1. monoclinic HfO2 (P21/c), Nb on Hf's site next to S on O's site, charge 0, spin 1/2, on the O site with 3 Hf at a mean 2.08 Å, about C1 symmetry, nucleus: Hf with 7 O at 2.04 to 2.25 Å, 3.35 Å from the atom with the most spin: PBEsol on HSE06 geometries (remark: hardly checked against measurements for such a metal; the isotropic part lacks core polarization) ¹⁷⁷Hf Fermi contact hyperfine interaction 20.4 MHz, ¹⁷⁷Hf anisotropic hyperfine parameter b (A∥ = a + 2b) -0.36 MHz
2. HfZrO4 (Pc), lanthanum substitutional on zirconium, polar orthorhombic phase, Hf and Zr in alternate (001) planes, charge +1, spin 1, about C1 symmetry, nucleus: Hf with 7 O at 2.02 to 2.27 Å, 8.31 Å from the atom with the most spin: PBEsol on HSE06 geometries (remark: a lower, rearranged state exists; the defect's images may have set the spin's place; the isotropic part lacks core polarization) ¹⁷⁷Hf Fermi contact hyperfine interaction 4.41 MHz, ¹⁷⁷Hf anisotropic hyperfine parameter b (A∥ = a + 2b) 2.60 MHz